Computed values

formula & space group & system & theory & remark & result & measured \\
\hline
trigonal Zr₃CN₂ & P3̄m1 & neutral N_C, supercell of 36 atoms & GGA-PBEsol & - & average outward movement of the atoms coordinating the defect site 0.008 Å; largest displacement magnitude among host-lattice atoms 0.021 Å & - \\
tetragonal zircon BiVO₄ & I4₁/amd & - & HSEsol & - & theoretical band gap E_g 3.68 eV & - \\
hexagonal ordered InSe₀.₅S₀.₅ & P6₃mc & 2D slab, 3-layer slab & r²SCAN+D3(BJ) & doubtful & E_vac − E_CBM 4.47 eV & - \\
monoclinic CsSrBr₂Cl & Pm & - & LAK & - & formation energy -2.50 eV atom⁻¹ & - \\
alpha-MoO3 & Pnma & sheet, 2 layers & vdW-DF2 & - & E_vac − E_CBM 7.01 eV & MoO3 (Pnma): electron affinity = 6.4 eV \\
tetragonal GeSe₂ & I4̄2d & P_Se, 1 of 16 replaced & GGA-PBE & - & ΔE_sub 1.50 eV & - \\
orthorhombic ordered Zr₀.₅Ti₀.₅Si₂(1 1 0) & F222 & 8.5 Å thick & GGA-PBE & doubtful: it includes the strain energy of another functional's geometry & surface energy γ 2.00 J m⁻² & - \\
GeSi5N8 & Pm & neutral N interstitial, 28-atom cell, from the pure elements & MACE-MPA-0+D3(BJ) (machine-learned potential) & - & formation energy E_f 4.27 eV & - \\
tetragonal Zr₃Ga₂ & P4/mbm & Ge_Ga, 1 of 12 replaced & GGA-PBEsol & - & cell length a 7.269 Å; unit-cell parameter c 3.657 Å; mean distance between the dopant and its 9 nearest neighbours 2.796 Å; volume change per atom -0.263 % & - \\
InGaSSe & - & sheet & GGA-PBEsol & - & cell length a 3.776 Å; separation of the outermost nuclei along the surface normal 5.019 Å & - \\
orthorhombic ordered Sc₀.₅Al₀.₂₅In₀.₂₅N & Pmm2 & neutral Va_N (site 2 of 4), -1.6% biaxial strain in the (001) plane of the ordered structure, 32-atom supercell & GGA-PBEsol & - & average outward movement of the atoms coordinating the defect site 0.017 Å; largest displacement magnitude among host-lattice atoms 0.266 Å & - \\
orthorhombic YbSi(0 0 1) & Cmcm & 7.7 Å thick & r²SCAN & - & average nearest-neighbor distance ⟨d_NN⟩ 2.719 Å; slab thickness d between the centres of the outermost atoms 6.204 Å; shortest interatomic contact 2.354 Å & - \\
Ru & - & neutral Va_Ru, supercell of 36 atoms & GGA-PBE & - & DOS within ~0.4 eV of E_F 0.885 states/eV per atom & - \\
trigonal InAl₂As₃(112̄0) & P3m1 & 4.2 Å thick & HSE06@PBE & - & ionisation energy 5.86 eV & - \\
tetragonal ordered CsIn₀.₅Al₀.₅Br₂Cl & I4/mmm & - & SevenNet-0+D3(BJ) (machine-learned potential) & - & formation energy -1.64 eV atom⁻¹ & - \\
In2O3 & Pbcn & (010) surface, 5.5 Å film & GGA-PBEsol & - & ionisation energy 6.34 eV & In2O3 (Ia-3): ionisation energy = 8.15 eV \\
monoclinic ordered PtSSe₀.₅Te₀.₅ & Pm & Br_Se, 1 of 4 replaced & PBE+D3(BJ) & - & DOS within ~0.4 eV of E_F 0.314 states/eV per atom & - \\
α-LiAlO₂(112̄0) & R3̄m & 5.7 Å thick & rigid-ion Morse (force field) & - & surface energy γ 2.58 J m⁻² & - \\
PdNi3GeSi & P21/m & (010) surface, 7.5 Å film & DFT-LDA & - & DOS within ~0.2 eV of E_F 0.560 states/eV per atom & - \\
clinopyroxene MgGeO₃(0 0 1) & - & 5.1 Å thick & GGA-PBE & - & average nearest-neighbor distance ⟨d_NN⟩ 1.801 Å; slab thickness d between the centres of the outermost atoms 4.415 Å; shortest interatomic contact 1.695 Å & - \\
1T-HfS₂ & P3̄m1 & 2D slab, 4-layer slab & PBE+D3(BJ) & - & ionisation energy 6.30 eV & - \\
trigonal VSn₃S₈ & P3̄m1 & 2D slab, layer number N = 1 & PBE+D3(BJ) & doubtful: the cell's symmetry or starting geometry may have kept it from a lower structure & DOS within ~0.2 eV of E_F 0.330 states/eV per atom & - \\
orthorhombic NbPS(0 0 1) & Immm & 5.9 Å thick & GGA-PBEsol & - & surface energy γ 1.57 J m⁻² & - \\
SbBiSeTe2 & R3m & sheet, 2 layers & PBE+D3(BJ) & doubtful & E_vac − E_CBM 4.44 eV & - \\
Na4H3F & P4/mmm & (110) surface, 11.8 Å film & PBEsol+D3(BJ) & doubtful: it includes the strain energy of another functional's geometry & surface energy γ 0.47 J m⁻² & - \\
Si₄H & - & 2D slab & HSE & - & theoretical minimum direct band gap 2.116 eV & - \\
α-RbAlF₄(1 0 0) & P4/mbm & 10.4 Å thick & GGA-PBE & - & surface energy γ 0.35 J m⁻² & - \\
trigonal SnSSe & P3m1 & P_S (site 2 of 3), 1 of 12 replaced & PBE+D3(BJ) & - & cell length a 3.777 Å; unit-cell parameter c 17.41 Å; mean distance between the dopant and its 3 nearest neighbours 2.604 Å; volume change per atom -1.389 % & - \\
Pb2SeS & P4/mmm & - & PET-OMAD-S (machine-learned potential) & - & atomic volume 27.1 A^3/atom & - \\
tetragonal Mg₂Ni(1 0 1) & I4/mcm & 9.9 Å thick & DFT-LDA & doubtful & DOS within ~0.2 eV of E_F 0.507 states/eV per atom & - \\
cubic BaSrTiNbO₆ & F4̄3m & - & GGA-PBEsol & - & ρ 6.013 g/cc; average nearest-neighbor distance ⟨d_NN⟩ 2.156 Å; cell length a 7.990 Å; average bond length from Sr to its 12 closest atoms 2.825 Å; average bond length from Ba to its 12 closest atoms 2.825 Å & - \\
AlTaO4 & C2/m & neutral Al vacancy, 36-atom cell & GGA-PBEsol & - & net spin magnetic moment per cell 2.999 Bohr magnetons; largest single-site spin moment (m_max) 0.365 Bohr magnetons & - \\